DFT results

According to DD-r²SCANH with spin-orbit coupling, KLiZnO2 (P3m1) has a calculated energy band gap of 5.00 eV.
According to DFT-LDA, trigonal NbSbSeS (P3m1) has a heat of formation of -0.77 eV atom⁻¹.
According to PBEsol, quasi-harmonic to first order, tetragonal Mg2Ir5SiB2 (P4/mbm) has an average αL (PBEsol, 300–1000 K) of 8.5 ppm/°C, a mean linear thermal expansivity at 300 K calculated with the PBEsol functional of 7.7 ppm/°C, a GGA-PBEsol mean Grüneisen coefficient at 300 K of 2.05 and a PBEsol thermal pressure coefficient at 300 K of 5.81 MPa/K.
According to DD-r²SCANH with spin-orbit coupling, BiVO4 (Pmn21) has a calculated energy band gap of 4.05 eV.
According to HSE06+D3, tetragonal calcium hydride iodide (P4/nmm) has a net spin moment of 0.00 μB per atom.
At the r²SCAN+rVV10 level, tetragonal CsLi2TlCl4 (P-4m2) shows a net spin moment of 0.00 μB per atom.
According to rev-vdW-DF2, orthorhombic germanium selenide has a net spin moment of 0.00 μB per atom.
At the r2SCAN meta-GGA level, hexagonal Sr2Pd2SiP (P-6m2) (wavelength: 633, thickness: 10) shows a b* value of 6, a chroma C* of 6, a solar absorptance αs (flat surface) of 41 %, a daylight transmission through a film of thickness 10 nm of 55 % and a width of the hyperbolic energy window of 1.56 eV.